Simulation summary

Crystal	Space group	System	Functional	Remark	γ_surf [J/m2]
Co3Zn	P-6m2	(11-20) slab, t_film = 3.8 Å	HSE12s	doubtful: it includes the strain energy of another functional's geometry	1.1
La5AuSn2	Pbam	(100) surface, 12.1 Å film	DFT-HSE06	doubtful: it includes the strain energy of another functional's geometry	0.8